Q: What does r²SCAN give for Cd5(BO3)3Cl in Cm, monoclinic?
A: The refractive index for light polarized at θ = 20° from z and φ = 180° from x is 1.843, the refractive index for polarisation parallel to the b-axis is 1.897 and the refractive index for light polarized at θ = 70° from z and φ = 0° from x is 1.932.

Task: estimate the r²SCAN result for spinel CuRh2S4 in Fd-3m.
Answer: high-energy cut-off of the phonon spectrum 48 meV

Q: What does r2SCAN+rVV10 give for SrCa2SnSe4 in P2/m, monoclinic?
A: The per-axis rms displacement of Sr atoms from equilibrium at 0 K is 0.043 angstrom, the per-axis rms displacement of Ca atoms from equilibrium at 0 K is 0.053 angstrom, the per-axis rms displacement of Sn atoms from equilibrium at 0 K is 0.047 angstrom and the per-axis rms displacement of Se atoms from equilibrium at 0 K is 0.045 angstrom.

Q: What does r2SCAN+rVV10 give for B2H6 in P21/c, monoclinic?
A: The rms displacement u_rms of B along [100] at T = 298 K is 0.237 angstrom, the root-mean-square displacement of boron atoms along b at 298 K is 0.229 angstrom, the square root of the c-axis mean-square displacement (MSD) of B at 298 K is 0.236 angstrom, the rms displacement u_rms of H along [100] at T = 298 K is 0.314 angstrom, the root-mean-square displacement of hydrogen atoms along b at 298 K is 0.306 angstrom and the square root of the c-axis mean-square displacement (MSD) of H at 298 K is 0.298 angstrom.

Q: What does r²SCAN give for Bi2(SO4)3 in C2/c, monoclinic?
A: The average linear thermal expansion coefficient at room temperature is 13.8 10⁻⁶/K, the mean Gruneisen coefficient γ(300 K) is 0.75, the (∂P/∂T)_V at room temperature is 1.4 MPa/K, the zero-point lattice expansion ΔV/V is 0.70 % of volume, the average atomic volume at room temperature is 14.51 Å3/atom and the ρ(300 K) is 4.75 g/cm3.
In experiments on Bi2(SO4)3 (phase not stated), the density is 5.08 g/cm³.

Q: What does r2SCAN+U give for ScZrMoO6 in P42nm, tetragonal (absolute temperature 300 K)?
A: The frequency below which phonons contribute 50% of κ_L in 100 nm grains is 108 cm⁻¹ and the frequency below which phonons contribute 90% of κ_L in 100 nm grains is 254 cm⁻¹.

Task: estimate the r²SCAN result for the tin 3d core state in Ca5Zn2Sn in I4/mcm, tetragonal (reference: white tin, in space group 141).
Answer: core-electron binding energy (CEBE) measured from the Fermi level 484.26 eV, core-level binding energy shift -0.64 eV, initial-state core-level shift -0.75 eV and relaxation contribution to the binding energy shift 0.11 eV

Task: estimate the r2SCAN+rVV10 result for Ba2BiFeS5 in Pnma, orthorhombic.
Answer: rms displacement u_rms of Fe along [100] at T = 298 K 0.097 angstrom, root-mean-square displacement of iron atoms along b at 298 K 0.098 angstrom, square root of the c-axis mean-square displacement (MSD) of Fe at 298 K 0.100 angstrom, rms displacement u_rms of S along [100] at T = 298 K 0.109 angstrom, root-mean-square displacement of sulfur atoms along b at 298 K 0.109 angstrom and square root of the c-axis mean-square displacement (MSD) of S at 298 K 0.114 angstrom

Q: What does HSE06+SOC give for electrons as charge carriers in ordered CuGa0.5Al0.5S2 in I-4, tetragonal?
A: The thermopower at 900 K for a doping level of 1e+18 cm⁻³ is -459 μV/K, the thermopower at 900 K for a doping level of 1e+19 cm⁻³ is -267 μV/K and the thermopower at 900 K for a doping level of 1e+20 cm⁻³ is -119 μV/K.

Q: What does r2SCAN+rVV10 give for FeVSe4 in Cm?
A: The V–Se nearest-neighbor distance is 2.36 angstrom and the Fe–Se nearest-neighbor distance is 2.40 angstrom.

Task: estimate the HSE06+SOC result for holes in RbNaS in P4/nmm.
Answer: max. power factor/τ (T = 300 K) 8.7 ×10¹⁰ W/(m K² s), max. power factor/τ (T = 600 K) 24 ×10¹⁰ W/(m K² s) and max. power factor/τ (T = 900 K) 34 ×10¹⁰ W/(m K² s)

Q: What does r²SCAN give for ordered Ge0.5Si0.5O2 in I-4, tetragonal?
A: The rate of change of band-gap energy with temperature at room temperature is -1.43 meV/K, the zero-point renormalization of the band gap is -844 meV, the E_g(300 K) − E_g(static lattice) is -1115 meV, the change in band gap from 0 to 300 K is -271 meV and the average high-frequency dielectric constant ε_∞ is 2.40.

Q: What does r²SCAN give for BaZn2(AsO4)2 in R-3?
A: The maximum phonon frequency is 908 cm⁻¹, the highest longitudinal-optic mode frequency at the Brillouin zone centre is 908 cm⁻¹, the phonon band centre is 359 cm⁻¹, the Debye temperature Θ_D based on the mean phonon frequency ⟨ω⟩ is 689 K, the largest phonon band gap is 254 cm⁻¹ and the energy of zero-point lattice vibrations is 66.8 meV atom⁻¹.

Q: What does r2SCAN+rVV10 give for Sr2ZnAs2 in Ibam, orthorhombic?
A: The vibrational contribution to the free energy at 50 K is 23 meV atom⁻¹, the vibrational contribution to the free energy at 100 K is 18 meV atom⁻¹, the vibrational contribution to the free energy at 200 K is -6 meV atom⁻¹, the vibrational contribution to the free energy at 298 K is -42 meV atom⁻¹, the vibrational contribution to the free energy at 600 K is -195 meV atom⁻¹ and the vibrational contribution to the free energy at 1000 K is -457 meV atom⁻¹.

Task: estimate the r²SCAN result for Ta3Ga2 in P4/mbm, tetragonal.
Answer: T_c using a Morel–Anderson pseudopotential μ* of 0.10 0.00 K and T_c using a Morel–Anderson pseudopotential μ* of 0.16 0.00 K

Q: What does r²SCAN give for Ba3P6O6N8 in P-3 (remark: without LO-TO splitting)?
A: The ω_max(Γ) is 1227 cm⁻¹.